Calculations on a substitutional Ni dopant (NiSi) in diamond cubic Si (Fd-3m) (charge +1, spin 1/2, about C3v symmetry, nucleus: Si with 4 Si at 2.36 Å, 7.64 Å from the atom with the most spin, mean of 3 alike) with r²SCAN on HSE06 geometries (remark: sensitive to the k-mesh; the isotropic part lacks core polarization) yield an isotropic ²⁹Si hyperfine coupling a of -4.79 MHz and an axial ²⁹Si hyperfine coupling b (A∥ = a + 2b) of -1.30 MHz.